Calculated properties

ensemble Monte Carlo (on r2SCAN's valleys corrected by HSE06) run on AlAg₂BS₄ (I-4, tetragonal) finished: electron vd (100 kV/cm) = 1.42 10⁷ cm/s
ensemble Monte Carlo (on r2SCAN's valleys corrected by HSE06) run on Al₂Mg₂Se₅ (P-3m1, trigonal) finished: electron vd (100 kV/cm) = 1.34 10⁷ cm/s
ensemble Monte Carlo (on r2SCAN's valleys corrected by HSE06) run on cubic BAs (remark: with couplings borrowed from higher states) finished: electron vd (100 kV/cm) = 1.01 10⁷ cm/s
ensemble Monte Carlo (on r2SCAN's valleys corrected by HSE06) run on luzonite AlGa₃As₄ finished: electron vd (100 kV/cm) = 0.85 10⁷ cm/s